Simulation summary

dried non-crystalline SiO2 with strained, surface-exposed Si and free OH at an areal density of 1.4 nm⁻², surface Si atom (bonded to 4 O, and to N of the adsorbate; 1.5 Å below the adsorbate-free surface's top heavy atom) beside intact adsorbed pyridine, 0.69 nm⁻² coverage | r2SCAN ΔSCF on r2SCAN+rVV10 geometries (remark: its lab check passed, but had no case like this; one small patch, and a learned potential made the glass; the surface is metastable, as it has a lower form) | Si 2p3/2 binding energy (referenced to the vacuum level of the adsorbate-free surface, calibrated to one measured line): 109.10 eV | Si 2p3/2 binding energy shift relative to the substrate peak: 0.28 eV | ΔBE_initial(Si 2p3/2) vs. substrate peak: 0.63 eV | ΔBE_final(Si 2p3/2) vs. substrate peak: -0.35 eV
bare NiSi(010), in the setting Pnma, whose b is the shortest axis, surface Si atom (bonded to 4 Ni and Si, and to N of the adsorbate; level with the adsorbate-free surface's top heavy atom) beside intact adsorbed HNMe2, coverage 0.89 per nm² | RPBE ΔSCF on r2SCAN+rVV10 geometries (remark: its lab check passed, but had no case like this; the thin slab distorts; the surface is metastable, as it has a lower form) | Fermi-referenced Si 2p3/2 XPS binding energy calibrated to a single measured peak: 99.88 eV | Si 2p3/2 binding energy shift relative to the substrate peak: 0.21 eV
clean Si(100)-p(2×2) surface with asymmetric dimers, surface Si atom (bonded to 3 Si, and to O of the adsorbate; 0.3 Å below the adsorbate-free surface's top heavy atom; one of 2 alike) beside reacted H2O2 (split into 2 × OH (on Si)), 0.85 nm⁻² coverage | HSE06 ΔSCF on r2SCAN+rVV10 geometries (remark: other products may be lower) | Si 2p3/2 binding energy (referenced to the vacuum level of the adsorbate-free surface, calibrated to one measured line): 104.98 eV | Si 2p3/2 binding energy shift relative to the substrate peak: 0.69 eV
clean Si-Co-Si trilayer-terminated CoSi2(111), surface Si atom (bonded to 3 Co and 2 Si, and to O of the adsorbate; level with the adsorbate-free surface's top heavy atom) beside intact adsorbed COS, 0.91 nm⁻² coverage | PBEsol ΔSCF on r2SCAN+rVV10 geometries (remark: its lab check passed, but had no case like this; at best metastable, as a reacted form is lower) | Fermi-referenced Si 2p3/2 XPS binding energy calibrated to a single measured peak: 99.89 eV | Si 2p3/2 binding energy shift relative to the substrate peak: 0.32 eV
uncovered (110) face of tungsten, Si atom (bonded to 3 C and Cl) of intact adsorbed SiMe3Cl, 0.88 nm⁻² coverage | PBEsol ΔSCF on r2SCAN+rVV10 geometries (remark: its lab check passed, but had no case like this; at best metastable, as a reacted form is lower; a charge-transfer final state, so the main line may lie higher) | Fermi-referenced Si 2p3/2 XPS binding energy calibrated to a single measured peak: 101.29 eV
RuAl(110) (clean surface), Si atom (in SiH; bonded to H, and to 2 Ru of the surface) of reacted SiH2 (split into SiH (on Ru) and H (on Ru)), 1.00 nm⁻² coverage | PBEsol ΔSCF on r2SCAN+rVV10 geometries (remark: its lab check passed, but had no case like this; other products may be lower) | Fermi-referenced Si 2p3/2 XPS binding energy calibrated to a single measured peak: 99.34 eV
Ru(0001) slab with an ordered (2×2) overlayer of O adatoms in threefold hcp positions (¼ monolayer), Si atom (bonded to 3 H, and to 3 Ru of the surface) of intact adsorbed SiH3, 0.99 nm⁻² coverage | PBEsol ΔSCF on r2SCAN+rVV10 geometries (remark: its lab check passed, but had no case like this; at best metastable, as a reacted form is lower) | Fermi-referenced Si 2p3/2 XPS binding energy calibrated to a single measured peak: 99.47 eV
Si0.5Ge0.5(100) passivated with OH on the Si end and H on the Ge end of every dimer, switching sides from one dimer to the next in the row, surface Si atom (bonded to O and 2 Ge, and to O of the adsorbate; 1.1 Å below the adsorbate-free surface's top heavy atom) beside reacted MoO2Cl2 (split into Cl2MoO (on Ge and H) and O (on Ge and Si)), 0.82 nm⁻² coverage | PBEsol ΔSCF on r2SCAN+rVV10 geometries (remark: its lab check passed, but had no case like this; one random arrangement of the alloy; other products may be lower) | Si 2p3/2 binding energy (referenced to the vacuum level of the adsorbate-free surface, calibrated to one measured line): 105.17 eV | Si 2p3/2 binding energy shift relative to the substrate peak: 1.40 eV
NH2- and NH-covered beta-phase Si3N4(0001) (6.0 and 6.0 per nm², respectively), Si atom (bonded to 3 Cl and Si, and to N of the surface) of intact adsorbed Si2Cl6, 0.67 nm⁻² coverage | HSE06 ΔSCF on r2SCAN+rVV10 geometries (remark: its lab check passed, but had no case like this) | Si 2p3/2 binding energy (referenced to the vacuum level of the adsorbate-free surface, calibrated to one measured line): 106.71 eV | Si 2p3/2 binding energy shift relative to the substrate peak: 2.03 eV
uncovered (111) face of iridium, Si atom (bonded to 2 H and 2 I) of intact adsorbed SiH2I2, 0.98 nm⁻² coverage | RPBE ΔSCF on r2SCAN+rVV10 geometries (remark: its lab check passed, but had no case like this; at best metastable, as a reacted form is lower) | Fermi-referenced Si 2p3/2 XPS binding energy calibrated to a single measured peak: 100.89 eV
amorphous HfO2 with 6.7 OH groups/nm², Si atom (bonded to 3 H and N) of intact adsorbed SiH3(NiPr2), 0.84 nm⁻² coverage | r2SCAN ΔSCF on r2SCAN+rVV10 geometries (remark: its lab check passed, but had no case like this; one small patch, and a learned potential made the glass) | Si 2p3/2 binding energy (referenced to the vacuum level of the adsorbate-free surface, calibrated to one measured line): 105.65 eV
gaseous silicon tetrafluoride (SiF4), Si atom (bonded to 4 F), free molecule | PBEsol ΔSCF on r2SCAN+rVV10 geometries | vacuum-referenced Si 2p3/2 core-level binding energy calibrated against one experimental peak: 111.59 eV | Si 2p3/2 XPS peak shift in binding energy, referenced to Si with 4 bonded H neighbours in SiH4 vapour: 4.49 eV
pristine (0001) facet of α-phase Al2O3, Si atom (in C2H7OSi; bonded to O and 2 C, and to O of the surface) of reacted SiMe3(OH) (split into C2H7OSi (on Al and O) and CH3 (on Al)), 0.73 nm⁻² coverage | PBEsol ΔSCF on r2SCAN+rVV10 geometries (remark: its lab check passed, but had no case like this; other products may be lower) | Si 2p3/2 binding energy (referenced to the vacuum level of the adsorbate-free surface, calibrated to one measured line): 107.26 eV